First-principles data

With rev-vdW-DF2, we obtain for the CoH(PF₃)₄/CoSi(100) adsorption system (Co/Si-terminated, precovered with 12.8 Si atoms nm⁻²) (periodic surface cell of 1.56 square nanometres) (remark: this method missed its lab check on clean surfaces) an E_ads (negative if bound) of -0.69 eV and a change in E_ads with respect to the pristine surface (positive = less strongly bound) of 0.03 eV.
With RPBE//rev-vdW-DF2, we obtain for SiH₄ on the (110) surface of molybdenum precovered with 3.6 bromine atoms per nm² (periodic surface cell of 1.12 square nanometres) (remark: the same calculation in rev-vdW-DF2 missed its lab check on clean surfaces; an adsorbed state may be short-lived; it may split as it lands) an E_ads (negative if bound) of -1.44 eV and a change in E_ads with respect to the pristine surface (positive = less strongly bound) of 0.38 eV.
With r2SCAN+rVV10//rev-vdW-DF2, we obtain for SiH4 adsorbed on Ni/Si-terminated NiSi(111) precovered with 1.9 acac per nm² (1.54 nm² cell, acac: acetylacetonate) (remark: the same calculation in rev-vdW-DF2 missed its lab check on clean surfaces) an E_ads (negative if bound) of -0.33 eV.
Calculations on WF6 adsorbed on fluorinated wurtzite ZnO(10-10), with 11.9 F per nm² (coverage 0.75 per nm², intact) with RPBE-D3//r2SCAN+rVV10 (remark: not checked against measurements; the surface is metastable, as it has a lower form; at best metastable, as a reacted form is lower in r2SCAN+rVV10; a bond of the surface opens) yield an adsorption energy E_ads (negative = exothermic) of 0.64 eV.
With rev-vdW-DF2//r2SCAN+rVV10, we obtain for EtSH adsorbed on Si(100)-(2×1), with one H on each dimer atom (non-dissociative adsorption, θ = 0.85 nm⁻²) (remark: not checked against measurements) an adsorption energy E_ads (negative = exothermic) of -0.28 eV.
Calculations on IrI3 adsorbed on Al/Ir-terminated IrAl(110) with RPBE//rev-vdW-DF2 (remark: the same calculation in rev-vdW-DF2 missed its lab check; some starts fell apart, so it may be short-lived) yield an E_ads (negative if bound) of -3.95 eV and a reaction energy of formation from solid iridium, gaseous HI and gaseous H₂ of -2.42 eV.
With rev-vdW-DF2//r2SCAN+rVV10, we obtain for SiMe3(NEt2) adsorbed on amorphous HfO2 with 6.7 OH per nm² (non-dissociative adsorption, θ = 0.84 nm⁻²) (remark: not checked against measurements; one small patch, and a learned potential made the glass) an adsorption energy E_ads (negative = exothermic) of -0.92 eV.
Calculations on bis(1-dimethylamino-2-methyl-2-propoxo)tin adsorbed on bare Cu(111) (non-dissociative adsorption, θ = 0.67 nm⁻²) with rev-vdW-DF2 (remark: the same calculation in r2SCAN+rVV10 missed its lab check; partly dissociated, with a bond stretched by over 18%) yield an adsorption energy E_ads (negative = exothermic) of -1.67 eV.